DFT results

According to PBEsol, a V_Se^{0} center in rock-salt BaSe (Fm-3m, cubic) (32-atom cell, Ba-rich) has an E_f of 0.12 eV.

At the PBEsol level, O substituting for N (site 3 of 8) in GeSi5N8 (Pm) (1 in 16) (remark: doubtful) shows a c-axis length of 7.767 Å.

According to LDA, CNbV (P3m1, trigonal) has a ΔE_f of -0.49 eV per atom.

At the PBEsol level, a sheet of AsGeSe shows a cell length a of 5.033 Å, a b lattice parameter of 10.19 Å and a vertical distance between the top and bottom atoms of 3.407 Å.

At the MS2 level, antiperovskite OPbSr3 shows a calculated VBM–CBM gap of 0.00 eV.

According to LDA, a sheet of CuO2Sn (P4mm, tetragonal) (1 layer) (remark: doubtful: the k-mesh, or the interpolation on it, may be too coarse) has a work function φ of 5.31 eV.

According to PBEsol, a sheet of Ge4Se3Te has a ΔE_mix vs. isostructural 2D GeSe and 2D GeTe of 11.20 meV per atom.

According to PBEsol, AlAs2Ga2P (P3m1, trigonal) has a cell length a of 3.957 Å, a c-axis length of 9.688 Å, a density of 4.391 g/cm^3, a mean nearest-neighbour (NN) spacing of 2.406 Å and a minimum interatomic distance of 2.369 Å.